DFT results

r2SCAN meta-GGA predicts that Th2AuGa3 (P-6m2) has a V/N of 22.8 A^3/atom.
r2SCAN+rVV10 gives CoHF3 (P2_1/c) a V/N of 10.2 A^3/atom.
r2SCAN meta-GGA predicts that LaMn2PN (Cmcm) has a V/N of 15.6 A^3/atom.
r2SCAN meta-GGA predicts that Ba3IrIn (Pnma) has a V/N of 42.6 A^3/atom.